Computed values

rSCAN predicts that SnMgTe₂ [R3̄m] (P = 0.5 GPa) has an average DOS within approximately ±0.2 eV of the Fermi level of 0.017 states/eV per atom. MACE-MPA-0+D3(BJ) (machine-learned potential) predicts that CdBa₂SeO₆ [Fm3̄m] has a softest optical mode frequency at q = 0 (negative if unstable) of 96.55 cm^-1. MACE-MPA-0 (machine-learned potential) predicts that Ga₃AlAs₂Sb₂ [C2] has a heat of formation of -0.26 eV/atom. optB88-vdW predicts that Mg₂BaSeS₂ [Immm] (+1.5% uniaxial deformation along [001]) has a strain energy of 1.380 meV/atom and an axial stress under uniaxial loading (tensile positive) of 1.169 GPa. HSE06 predicts that CdCuAgSiSe₄ [I4̄] (+1.2% uniaxial deformation along [110]) has a softest optical mode frequency at q = 0 (negative if unstable) of 39.70 cm^-1. vdW-DF2 predicts that Nb₃Ti [P4/mmm] has a mean atomic volume of 18.9 Å3/atom. PBEsol predicts that ordered AlAs₀.₂₅Sb₀.₇₅ [P4̄m2] (+1% uniaxial deformation along [100]) has a softest optical mode frequency at q = 0 (negative if unstable) of 55.56 cm^-1, a mean phonon thermal conductivity κph at a temperature of 300 K of 26.34 W/m-K, a lattice contribution to the thermal conductivity normal to the c axis at 300 K of 28.46 W/m-K, a κL,c(300 K) of 22.10 W/m-K and a lattice thermal conductivity (κxx + κyy + κzz)/3 at 300 K with one isotope per element of 26.77 W/m-K. PET-OMat-S (machine-learned potential) gives AsGa₃N₄ [R3m] a heat of formation of -0.08 eV/atom. r2SCAN gives ZnMnIn₂F₆ [Fm3̄m] a mean atomic volume of 14.5 Å3/atom. PBEsol predicts that Ga3Al4P7 [R3m] has a softest optical mode frequency at q = 0 (negative if unstable) of 46.29 cm^-1, a mean phonon thermal conductivity κph at a temperature of 300 K of 39.11 W/m-K, a lattice contribution to the thermal conductivity normal to the c axis at 300 K of 46.07 W/m-K, a κL,c(300 K) of 25.19 W/m-K and a lattice thermal conductivity (κxx + κyy + κzz)/3 at 300 K with one isotope per element of 40.04 W/m-K. HSE06 gives ThCs₂Br₅I [I4mm] (+0.8% uniaxial deformation along [100]) a mean atomic volume of 44.2 Å3/atom. HSE06 gives MgCdCu2 [Fm-3m] a computed band gap of 0.00 eV.